Computed values

r2SCAN+rVV10 predicts that the YN(100) [Fm-3m]/Lu2O3(100) [Ia-3] interface has an interface separation energy of 1.35 J m-2, a shortest nearest-neighbour distance across the interface of 2.19 Å and an interface dipole Δ of 0.293 eV.
r2SCAN+rVV10 gives R-3c GaF3(01-12) on R-3c IrF3(01-12) an interface separation energy of 2.20 J m-2, a shortest nearest-neighbour distance across the interface of 1.89 Å and an interface dipole Δ of 0.505 eV.
r2SCAN+rVV10 predicts that P4132 Ta3Al2C(100) on Fm-3m KCl(100) (remark: this method failed a lab check: work of separation) has an interface separation energy of 0.649 J m-2.
r2SCAN+rVV10 predicts that F-43m ZnSe(110) on F-43m AlAs(110) has an interface separation energy of 1.53 J m-2, a shortest nearest-neighbour distance across the interface of 2.40 Å and an interface dipole Δ of -0.109 eV.
r2SCAN+rVV10 gives the PdCoO2(0001) [R-3m]/ZnS(111)A [F-43m] interface (remark: this method failed a lab check: work of separation) an interface separation energy of 2.19 J m-2.
r2SCAN+rVV10 gives the YSi(010) [Cmcm]/TiSi(001) [Pnma] interface an interface separation energy of 1.82 J m-2, a shortest nearest-neighbour distance across the interface of 2.67 Å and a work function difference (YSi minus TiSi) of -1.47 eV.
r2SCAN+rVV10 predicts that the MoO2(100) [P4_2/mnm]/Rh(110) [Fm-3m] interface, coincidence cell 2 has an interface separation energy of 2.41 J m-2, a shortest nearest-neighbour distance across the interface of 1.95 Å and a work function difference (MoO2 minus Rh) of 1.71 eV.
r2SCAN+rVV10 gives the CdSe(110) [F-43m]/SnSe(010) [Cmcm] interface, coincidence cell 2 an interface separation energy of 0.311 J m-2, a shortest nearest-neighbour distance across the interface of 2.88 Å and an interface dipole Δ of 0.392 eV.